{"formula": "Pu(OH)2Br", "sg": "P21/m", "xc": "r2SCAN+U", "mean Bader basin volume (Pu) [Å³]": 18.3, "mean Bader basin volume (O) [Å³]": 13.2, "mean Bader basin volume (H) [Å³]": 2.4, "mean Bader basin volume (Br) [Å³]": 31.6}
{"formula": "Cs₆F₄S", "sg": "Cmcm", "xc": "r2SCAN+rVV10", "mean Bader basin volume (Cs) [Å³]": 36.4, "mean Bader basin volume (S) [Å³]": 39.6, "mean Bader basin volume (F) [Å³]": 17.7}
{"formula": "PtS₂Te₃Y₆", "sg": "C2/m", "xc": "r2SCAN+rVV10", "mean Bader basin volume (Y) [Å³]": 16.1, "mean Bader basin volume (Pt) [Å³]": 37.5, "mean Bader basin volume (Te) [Å³]": 39.3, "mean Bader basin volume (S) [Å³]": 28.9}
{"formula": "Mg₈RuZn₂", "sg": "C2/m", "xc": "r2SCAN", "mean Bader basin volume (Mg) [Å³]": 8.0, "mean Bader basin volume (Ru) [Å³]": 62.1, "mean Bader basin volume (Zn) [Å³]": 42.2}
{"formula": "Ce₃N₈NpSr₄", "sg": "R-3m", "xc": "r2SCAN", "mean Bader basin volume (Sr) [Å³]": 17.6, "mean Bader basin volume (Ce) [Å³]": 17.1, "mean Bader basin volume (Np) [Å³]": 17.6, "mean Bader basin volume (N) [Å³]": 16.7}
{"formula": "CaCu₃Fe₂O₁₂Sb₂", "sg": "Pn-3", "xc": "r2SCAN+U", "mean Bader basin volume (Ca) [Å³]": 11.2, "mean Bader basin volume (Cu) [Å³]": 9.8, "mean Bader basin volume (Fe) [Å³]": 7.4, "mean Bader basin volume (Sb) [Å³]": 8.7, "mean Bader basin volume (O) [Å³]": 11.6}
{"formula": "InTe", "sg": "R3m", "xc": "r2SCAN+rVV10", "mean Bader basin volume (In) [Å³]": 27.6, "mean Bader basin volume (Te) [Å³]": 43.9}
{"formula": "B₂GaTa₅", "sg": "I4/mcm", "xc": "r2SCAN", "mean Bader basin volume (Ta) [Å³]": 15.0, "mean Bader basin volume (Ga) [Å³]": 16.9, "mean Bader basin volume (B) [Å³]": 11.1}
{"formula": "BiO₂PaSr", "sg": "I4mm", "xc": "r2SCAN", "mean Bader basin volume (Sr) [Å³]": 17.9, "mean Bader basin volume (Bi) [Å³]": 41.9, "mean Bader basin volume (Pa) [Å³]": 19.3, "mean Bader basin volume (O) [Å³]": 13.1}
{"formula": "Ga₄RhZn", "sg": "I4/mcm", "xc": "r2SCAN", "mean Bader basin volume (Rh) [Å³]": 18.2, "mean Bader basin volume (Zn) [Å³]": 13.7, "mean Bader basin volume (Ga) [Å³]": 16.3}
{"formula": "Se₃Y₄Zn", "sg": "I4/mmm", "xc": "r2SCAN", "mean Bader basin volume (Y) [Å³]": 16.6, "mean Bader basin volume (Zn) [Å³]": 32.8, "mean Bader basin volume (Se) [Å³]": 31.7}
{"formula": "GaRhU", "sg": "P-62m", "xc": "r2SCAN", "mean Bader basin volume (U) [Å³]": 20.4, "mean Bader basin volume (Rh) [Å³]": 20.2, "mean Bader basin volume (Ga) [Å³]": 15.6}